Calculated properties

## Fe2S3 (iron(III) sulfide) (R-3c), (0001) plane strained biaxially by +1.6%
PBE results
lattice strain Δd/d0 of the (0001) planes: -1.341 %

## Y2CoAgBi2 (R3m), (0001) plane strained biaxially by -1%
PBEsol results
lattice strain Δd/d0 of the (0001) planes: 0.829 %

## ordered In0.4Al0.6As (R3m), (0001) plane strained biaxially by -3%
PBEsol results
lattice strain Δd/d0 of the (0001) planes: 1.789 %

## MoVS4 (P-6m2), (0001) plane strained biaxially by -2.4%
PBE+D3(BJ) results
lattice strain Δd/d0 of the (0001) planes: 0.934 %

## HfTiPtSe6 (P3m1), (0001) plane strained biaxially by +3%
PBE+D3(BJ) results
lattice strain Δd/d0 of the (0001) planes: -2.142 %

## MnZnO2 (P3m1), (0001) plane strained biaxially by +1.5%
PBEsol results
lattice strain Δd/d0 of the (0001) planes: -1.841 %

## rhombohedral lithium nickel oxide, (0001) plane strained biaxially by -0.8%
PBEsol results
lattice strain Δd/d0 of the (0001) planes: 0.580 %

## γ-GaSe (R3m), -1.5% biaxial strain in the (0001) plane
PBE+D3(BJ) results
lattice strain Δd/d0 of the (0001) planes: 0.909 %

## Mo3WS5Se3 (P3m1), (0001) plane strained biaxially by -0.8%
PBE+D3(BJ) results
lattice strain Δd/d0 of the (0001) planes: 0.290 %

## ZrS2 (zirconium disulfide) (P-3m1), (0001) plane strained biaxially by -1.5%
PBE+D3(BJ) results
lattice strain Δd/d0 of the (0001) planes: 0.552 %

## FeCoSi (P-3m1), (0001) plane strained biaxially by +1.2%
PBE results
lattice strain Δd/d0 of the (0001) planes: -0.706 %

## ordered MoS0.25Se1.75 (P3m1), (0001) plane strained biaxially by -0.5%
PBE+D3(BJ) results
lattice strain Δd/d0 of the (0001) planes: 0.207 %